We ran AM05 on AlNbO4 (P-4m2) (remark: doubtful) and found that its mean electron mass is 0.70 electron masses.

We ran DFT (PBE) on Ge3O8Si (C2) (+2% uniaxial strain parallel to [010]) and found that its mean electron mass is 0.50 electron masses.

We ran GLLB-SC on orthorhombic perovskite BaO3Ti (+1.5% uniaxial strain parallel to [100]) and found that its mean electron mass is 1.03 electron masses. Measurements on BaO3Ti (P4mm) find an electron mass of 6.5 m_e (n-type).

When GeO4Sn2Zn (Cm) is calculated with DFT-LDA, the mean electron mass is 0.44 electron masses.

When CaO5Ti2 (Pmmn) (under 5 GPa) is calculated with GFN1-xTB (tight binding) (remark: doubtful: it relaxed to a cell whose proportions differ from the given one's by over 8%), the mean electron mass is 1.67 electron masses.

We ran DFT (PBEsol) on BaO2STi (Pm) (-1.6% uniaxial strain parallel to [010]) (remark: doubtful) and found that its mean electron mass is 1.05 electron masses.

We ran PBE+D3(BJ) on InScSe2Te (R3m) (remark: doubtful: the gap is so narrow that the bands may be inverted) and found that its mean electron mass is 0.41 electron masses.

We ran PBE+rVV10L on S4SnTi (P3m1) and found that its mean electron mass is 0.76 electron masses.